DFT results

We ran r2SCAN+rVV10 with HSE06 band edges on a film of ZnSe (110) (F-43m) on KErS2 (10-14) (R-3m) (remark: 4f levels left out) and found that its barrier height for holes going from ZnSe to KErS2 is 0.368 eV and its barrier height for electrons going from KErS2 to ZnSe is -0.490 eV.
We ran r2SCAN+rVV10 with HSE06 band edges on Fm-3m NaF(100) on Pmc21 AlInN2(010) [wurtzite (10-10)] and found that its barrier height for holes going from NaF to AlInN2 is -4.21 eV and its barrier height for electrons going from AlInN2 to NaF is 2.11 eV.
We ran r2SCAN+rVV10 with HSE06 band edges on a film of DyCl3 (021) (Cmcm) on CdTe (110) (F-43m) (remark: 4f levels left out) and found that its barrier height for holes going from DyCl3 to CdTe is -2.64 eV and its barrier height for electrons going from CdTe to DyCl3 is 0.855 eV.
We ran r2SCAN+rVV10 with HSE06 band edges on a film of Ca4Sb2O (001) (I4/mmm) on CsPbF3 (100) (Pm-3m) and found that its barrier height for holes going from Ca4Sb2O to CsPbF3 is 2.84 eV and its barrier height for electrons going from CsPbF3 to Ca4Sb2O is 1.44 eV.
When Fm-3m BaF2(111) on P-3c1 Mg4Ta2O9(0001) is calculated with r2SCAN+rVV10 with HSE06 band edges, the barrier height for holes going from BaF2 to Mg4Ta2O9 is -2.36 eV and the barrier height for electrons going from Mg4Ta2O9 to BaF2 is 0.586 eV.
We ran r2SCAN+rVV10 with HSE06 band edges on a film of MgBr2 (0001) (P-3m1) on GaP (110) (F-43m), fit 3 and found that its barrier height for holes going from MgBr2 to GaP is -2.22 eV and its barrier height for electrons going from GaP to MgBr2 is 1.03 eV.
We ran r2SCAN+rVV10 with HSE06 band edges on a film of LaOCl (001) (P4/nmm) on CsPbBr3 (100) (Pm-3m) and found that its barrier height for holes going from LaOCl to CsPbBr3 is -2.61 eV and its barrier height for electrons going from CsPbBr3 to LaOCl is 1.97 eV.
When a film of BiInO3 (100) (Pna2_1) on BaTiO3 (110) (P4mm) is calculated with r2SCAN+rVV10 with HSE06 band edges, the barrier height for holes going from BiInO3 to BaTiO3 is 0.218 eV and the barrier height for electrons going from BaTiO3 to BiInO3 is 0.772 eV.
When a film of NaF (100) (Fm-3m) on GaN (110) (F-43m), fit 2 is calculated with r2SCAN+rVV10 with HSE06 band edges, the barrier height for holes going from NaF to GaN is -3.47 eV and the barrier height for electrons going from GaN to NaF is 2.36 eV.
When a film of ZnO (11-20) (P6_3mc) on AgAlTe2 (101) (I-42d) is calculated with r2SCAN+rVV10 with HSE06 band edges, the barrier height for holes going from ZnO to AgAlTe2 is -1.93 eV and the barrier height for electrons going from AgAlTe2 to ZnO is -1.37 eV.
When a film of Dy2O3 (110) (Ia-3) on ZrO2 (100) (P4_2/nmc) is calculated with r2SCAN+rVV10 with HSE06 band edges (remark: 4f levels left out), the barrier height for holes going from Dy2O3 to ZrO2 is -0.101 eV and the barrier height for electrons going from ZrO2 to Dy2O3 is -0.301 eV.
When a film of LaScO3 (100) (Pnma) on YScO3 (001) (Pnma) is calculated with r2SCAN+rVV10 with HSE06 band edges, the barrier height for holes going from LaScO3 to YScO3 is -0.261 eV and the barrier height for electrons going from YScO3 to LaScO3 is -0.725 eV.
We ran r2SCAN+rVV10 with HSE06 band edges on a film of SiC (100) (F-43m) on PbZrO3 (001) (Pbam) and found that its barrier height for holes going from SiC to PbZrO3 is 2.15 eV and its barrier height for electrons going from PbZrO3 to SiC is 0.839 eV.
When a film of ZnO (10-10) (P6_3mc) on BaTe (100) (Fm-3m) is calculated with r2SCAN+rVV10 with HSE06 band edges, the barrier height for holes going from ZnO to BaTe is -1.64 eV and the barrier height for electrons going from BaTe to ZnO is -1.16 eV.
When Fd-3m MgAl2O4(111) on Pnma Mg2SiO4(100) is calculated with r2SCAN+rVV10 with HSE06 band edges, the barrier height for holes going from MgAl2O4 to Mg2SiO4 is 1.59 eV and the barrier height for electrons going from Mg2SiO4 to MgAl2O4 is 2.08 eV.
We ran r2SCAN+rVV10 with HSE06 band edges on a film of Y2GeO5 (20-1) (C2/c) on RbTmO2 (0001) (R-3m) (remark: 4f levels left out) and found that its barrier height for holes going from Y2GeO5 to RbTmO2 is -4.49 eV and its barrier height for electrons going from RbTmO2 to Y2GeO5 is -3.74 eV.